La6RuNi4Al3Sn (space group P-6m2), neutral Ru-on-Al antisite, 30-atom cell, from the pure elements; HSE06 (remark: doubtful: it includes the strain energy of another functional's geometry); ΔEf: 1.16 eV
rhombohedral CrV2Ti2C5 (space group R3m), neutral missing C atom (next to 3 Cr and 3 Ti), vs. pure elements, 40 atoms/cell; PBEsol; ΔEf: -0.14 eV
Ca3NTe (space group Pm-3m), neutral Ca vacancy, 40-atom cell, from the pure elements; PBEsol; ΔEf: 0.08 eV
trigonal Ni3PtRu3Ge4 (space group P3m1), neutral Ru on the Ge site (8-fold site), vs. pure elements, 33 atoms/cell; PBEsol; ΔEf: 1.97 eV